Q: What does HSE06 give for MgZnIn (F-43m)?
A: The density of states within about 0.2 eV of the Fermi level is 0.293 states/eV per atom, the mean Fermi velocity is 12.48 10⁵ m/s, the shear modulus (Hill average) is 26.42 GPa, the Young's modulus (Hill average) is 66.83 GPa, the elastic constant C11 is 76.53 GPa and the elastic constant C12 is 32.86 GPa.

Task: estimate the HSEsol result for Ta5V (P4/mmm).
Answer: theoretical band gap 0.00 eV

Task: estimate the r²SCAN result for Sr2RuHgO6 (C2/m).
Answer: mean distance from the Hg site to its 6 nearest neighbours 2.338 Å

Task: estimate the r2SCAN+D3(BJ) result for Lu3InS6 (R3).
Answer: mean electron effective mass 0.78 electron masses

Task: estimate the PBEsol result for ScY4N5 (I4/m).
Answer: bulk modulus 176 GPa

Q: What does LAK give for Ti2Al5Ag (Amm2) (remark: doubtful: it includes the strain energy of another functional's geometry)?
A: The energy of mixing from TiAg3 and TiAl3 in the P63/mmc structure is -17.24 meV/atom.

Task: estimate the HISS result for Fr6H2BrCl3 (Cm) (+3% biaxial strain parallel to (100), zero out-of-plane strain).
Answer: theoretical band gap 3.85 eV

Task: estimate the HISS result for Fr5CuO2Te (P4/mmm) ((110)-plane biaxial strain: -3%).
Answer: theoretical band gap 1.99 eV

Q: What does TPSS give for Zn2Cu (P4/nmm) (-2.4% biaxial strain in the (001) plane)?
A: The density of states within about 0.2 eV of the Fermi level is 0.219 states/eV per atom.

Q: What does PBEsol+DMFT give for MgLaNi2P2 (P-3m1) (-1.5% biaxial strain parallel to (11-20), zero out-of-plane strain)?
A: The largest lasting moment of a d shell in the paramagnet is 0.065 μB, the largest instantaneous moment of a d shell is 0.945 μB and the mass enhancement of the quasiparticles is 1.192.

Task: estimate the HSE06 result for Pd6Au2Mg3Cd (I4mm).
Answer: theoretical band gap 0.00 eV

Q: What does PBEsol give for Li2Ba2PAs (P-6m2) (remark: doubtful)?
A: The mean electronic relative permittivity is 9.511 and the long-wavelength refractive index (mean over directions) is 3.084.

Q: What does r²SCAN give for NbRh2 (Cmmm)?
A: The lowest optical phonon at the zone centre (negative if imaginary) is 96.38 cm⁻¹.

Q: What does PET-OMat-S (machine-learned potential) give for Li2CuAs (F-43m)?
A: The volume is 13.3 Å³ per atom.

Task: estimate the HSE06 result for Zr2WTa3 (R-3m).
Answer: elastic constant C33 298.9 GPa, elastic constant C44 38.64 GPa, Poisson's ratio (Hill average) 0.376, longitudinal speed of sound in a polycrystal 4.307 km/s, transverse speed of sound in a polycrystal 1.917 km/s and elastic Debye temperature 238.3 K

Task: estimate the PET-MAD-S 1.6 (machine-learned potential) result for Pt2CuIn (Cmmm).
Answer: bulk modulus 161 GPa